DFT results

Formula, Space group, Case, Functional, Remark, Substitution energy E_sub [eV]
Zr2Ni12Si7, P-3, "As substituting for Si (6-fold site), 1 in 14", DFT (PBEsol), -, 0.51
ilmenite LiNbO3, -, "indium incorporated on the niobium sublattice, site fraction 1/8", AM05, doubtful: it includes the strain energy of another functional's geometry, 9.45
orthorhombic Ir2Si, Pnma, "aluminum incorporated on the silicon sublattice, site fraction 1/8", r2SCAN+SOC, doubtful: it includes the strain energy of another functional's geometry, -0.33
orthorhombic Pt3Ge2, Cmcm, "arsenic incorporated on the germanium sublattice (7-fold site), site fraction 1/12", MACE-MPA-0 (machine-learned potential), -, 0.57
InAl4P2As3, Imm2, "Mg substituting for Al (site 1 of 4), 1 in 12", MACE-MPA-0 (machine-learned potential), -, 0.36
tetragonal CaRuRhC2, I-4m2, "silver incorporated on the ruthenium sublattice, site fraction 1/5", TPSS, doubtful: it includes the strain energy of another functional's geometry, 2.05
Heusler-type Mn3Si, -, "iron incorporated on the silicon sublattice, site fraction 1/8", r2SCAN+rVV10, "doubtful: the cells may be in different spin or electronic states, so their differences needn't come from the stated change", 4.81
hexagonal AuCu3, P63/mmc, "cobalt incorporated on the copper sublattice, site fraction 1/18", DFT (PBEsol), -, 0.76
tetragonal ordered Mg0.5Zn0.5Se, I-42d, "antimony incorporated on the magnesium sublattice, site fraction 1/8", MACE-MPA-0 (machine-learned potential), -, 3.43
MgHg2Zn3Te6, P3m1, "Cd substituting for Hg (site 2 of 2), 1 in 8", PET-OMAD-S (machine-learned potential), -, -0.49
geikielite (MgTiO3), R-3, "Lu substituting for Ti, 1 in 8", r2SCAN meta-GGA, -, 2.68
tetragonal La2RhBi4, P-4m2, "lead incorporated on the bismuth sublattice (site 2 of 3), site fraction 1/16", DFT (PBEsol), -, 0.36
tetragonal Hf2ZrNi, P4/mmm, "cobalt incorporated on the nickel sublattice, site fraction 1/8", HSE06 hybrid DFT, -, 0.63
triclinic Cd3Hg2Se4Te, P1, "silver incorporated on the mercury sublattice (next to 2 Se and 2 Te), site fraction 1/6", r2SCAN+D3(BJ), -, 0.75
K2LiBO3, P1, "P substituting for O (site 3 of 3), 1 in 18", BLYP, doubtful: it includes the strain energy of another functional's geometry, 5.45
B2 ScCo, -, "iridium incorporated on the cobalt sublattice, site fraction 1/16", PET-OMat-S (machine-learned potential), -, -1.42
tetragonal HfZr2NbN4, P4/mmm, "bismuth incorporated on the zirconium sublattice, site fraction 1/8", DFT (PBEsol), -, 7.89
Li2SrSnSe4, I-42m, "Mg substituting for Li, 1 in 8", HSE06 hybrid DFT, doubtful: it includes the strain energy of another functional's geometry, 1.40
WMo4S4Se6, -, "antimony incorporated on the selenium sublattice (site 1 of 6) in a sheet, site fraction 1/12", HSE06 hybrid DFT, doubtful: it includes the strain energy of another functional's geometry, 2.24
tetragonal ZrNiSi, P4/nmm, "copper incorporated on the nickel sublattice, site fraction 1/8", MACE-MPA-0 (machine-learned potential), -, 0.71
trigonal CdAl2SnO6, P-3m1, "bismuth incorporated on the cadmium sublattice, site fraction 1/4", DFT-LDA, doubtful: it includes the strain energy of another functional's geometry, -1.02
WC-type RuB, -, "lithium incorporated on the ruthenium sublattice, site fraction 1/18", HSE06 hybrid DFT, -, 2.63
hexagonal Zr6IrSn2, P-62m, "indium incorporated on the tin sublattice, site fraction 1/6", r2SCAN+SOC, -, 0.67
Al5BN3As3, P3m1, "Te substituting for As (site 3 of 3), 1 in 12", MACE-MPA-0 (machine-learned potential), -, 1.30